crystal, symmetry, case, theory, result
monoclinic ordered Sc0.875In0.125N, #12, +1% biaxial strain in the (010) plane, DFT-PBEsol, hole effective mass (harmonic mean over directions) 0.360 m₀
RuIrCl6, -, "freestanding sheet, +2% uniaxial strain along a shortest lattice vector", DFT-r2SCAN, largest local spin magnetic moment μ_spin 0.772 Bohr magnetons